compound	case	functional	remark	result
isolated S⁰–Ni⁰ atom pair	lowest electronic state found, spin-unrestricted	scalar-relativistic MP2	unlike r2SCAN's	net number of unpaired spins (1.4 Å apart) 0.00; net number of unpaired spins (1.5 Å apart) 0.00; net number of unpaired spins (1.6 Å apart) 0.00
isolated Ag⁰–Te⁰ atom pair	lowest electronic state found, spin-unrestricted	scalar-relativistic ωB97M-V	unlike r2SCAN's	net number of unpaired spins (0.35 Å apart) 1
isolated Mn⁰–As⁰ atom pair	lowest electronic state found, spin-unrestricted	scalar-relativistic ωB97M-V	unlike r2SCAN's	net number of unpaired spins (1.3 Å apart) 4; net number of unpaired spins (1.4 Å apart) 2; net number of unpaired spins (1.5 Å apart) 2; net number of unpaired spins (1.6 Å apart) 2; net number of unpaired spins (1.8 Å apart) 2; net number of unpaired spins (2.2 Å apart) 2
an isolated pair of neutral Ga and Tc atoms	lowest electronic state found, spin-unrestricted	scalar-relativistic MP2	unlike r2SCAN's	net number of unpaired spins (0.3 Å apart) 0.00; net number of unpaired spins (0.45 Å apart) 0.00; net number of unpaired spins (1.3 Å apart) 0.00; net number of unpaired spins (1.5 Å apart) 2; net number of unpaired spins (1.6 Å apart) 2
isolated Se⁰–Zr⁰ atom pair	lowest electronic state found, spin-unrestricted	scalar-relativistic r2SCAN	-	net number of unpaired spins (2.2 Å apart) 2
isolated H⁰–Cs⁰ atom pair	lowest electronic state found, spin-unrestricted	scalar-relativistic CCSD(T)	unlike r2SCAN's	net number of unpaired spins (0.2 Å apart) 0.00
isolated Ne⁰–Sr⁰ atom pair	lowest electronic state found, spin-unrestricted	scalar-relativistic r2SCAN	-	net number of unpaired spins (3 Å apart) 0.00; net number of unpaired spins (3.25 Å apart) 0.00; net number of unpaired spins (3.5 Å apart) 0.00
isolated Ca⁰–Pd⁰ atom pair	lowest electronic state found, spin-unrestricted	scalar-relativistic r2SCAN	-	net number of unpaired spins (0.25 Å apart) 0.00; net number of unpaired spins (0.3 Å apart) 0.00; net number of unpaired spins (0.35 Å apart) 2; net number of unpaired spins (0.5 Å apart) 2; net number of unpaired spins (0.6 Å apart) 2; net number of unpaired spins (0.7 Å apart) 0.00
isolated Zr⁰–Pt⁰ atom pair	lowest electronic state found, spin-unrestricted	scalar-relativistic r2SCAN	-	net number of unpaired spins (0.4 Å apart) 2; net number of unpaired spins (0.45 Å apart) 4; net number of unpaired spins (0.5 Å apart) 4; net number of unpaired spins (0.6 Å apart) 4; net number of unpaired spins (0.8 Å apart) 2; net number of unpaired spins (0.9 Å apart) 2
isolated Cd⁰–Bi⁰ atom pair	lowest electronic state found, spin-unrestricted	scalar-relativistic r2SCAN	spin-contaminated, so the true ground state's may differ	net number of unpaired spins (0.6 Å apart) 1
isolated Ni⁰–Cd⁰ atom pair	lowest electronic state found, spin-unrestricted	scalar-relativistic r2SCAN	-	net number of unpaired spins (0.9 Å apart) 2; net number of unpaired spins (1 Å apart) 2; net number of unpaired spins (1.1 Å apart) 2; net number of unpaired spins (1.2 Å apart) 0.00; net number of unpaired spins (1.3 Å apart) 0.00; net number of unpaired spins (1.4 Å apart) 0.00
an isolated pair of neutral Rb and Sr atoms	lowest electronic state found, spin-unrestricted	scalar-relativistic r2SCAN	-	net number of unpaired spins (3.75 Å apart) 1; net number of unpaired spins (4 Å apart) 1
isolated Be⁰–Mn⁰ atom pair	lowest electronic state found, spin-unrestricted	scalar-relativistic MP2	unlike r2SCAN's	net number of unpaired spins (2 Å apart) 7
isolated Zn⁰–Nb⁰ atom pair	lowest electronic state found, spin-unrestricted	scalar-relativistic PBE0	unlike r2SCAN's	net number of unpaired spins (1.4 Å apart) 3
isolated Ag⁰–Tl⁰ atom pair	lowest electronic state found, spin-unrestricted	scalar-relativistic LDA	unlike r2SCAN's	net number of unpaired spins (1.6 Å apart) 0.00
a free neutral Si atom	lowest spin-unrestricted state found	scalar-relativistic r2SCAN	-	net number of unpaired spins 2; highest occupied orbital energy -4.90 eV